Computed values

[HSE06 (partly with r2SCAN force constants) + T-matrix and Boltzmann transport] beta-gallia, nickel at an interstitial site, q = +2, 2 unpaired spins, phonon–free-carrier scattering neglected, defect density 1×10²⁰ cm⁻³, b < c < a (remark: the same calculation in r2SCAN missed its lab check on dopants that give free carriers; the defect's scattering is probably a little low; leaves out scattering by the defect's spin or reorientation): a-axis phonon thermal conductivity at 300 K = 9.54 W m-1 K-1, lattice thermal conductivity along the b axis at 300 K = 14.7 W m-1 K-1, lattice contribution to the thermal conductivity normal to both the a and b axes at 300 K = 13.0 W m-1 K-1
[HSE06 (partly with r2SCAN force constants) + T-matrix and Boltzmann transport] 3C-silicon carbide (F-43m), nickel at an interstitial site, +1 charge state with 1 unpaired e⁻, excluding scattering by free carriers (remark: the same calculation in r2SCAN missed its lab check on dopants that give free carriers; the defect's scattering is probably a little low; leaves out scattering by the defect's spin or reorientation; may not be converged in the phonon mesh; rough, as it's largely extrapolated to long waves): 300 K lattice thermal conductivity at a defect density of 1E21 cm-3 = 74.0 W m-1 K-1